According to r²SCAN+rVV10, a Nb adatom on Re(0001) has a shortest adatom–Re bond length at the global-minimum site of 2.49 Å, a height above the topmost atom of the clean surface at the most stable adsorption site of 1.93 Å, a net Bader charge at the lowest-energy adsorption site of 0.69 e, a Hirshfeld spin moment (absolute value) of the adsorbed atom at its global-minimum adsorption site of 0.00 μ_B and an energy of the hcp hollow relative to the fcc hollow of -0.027 eV.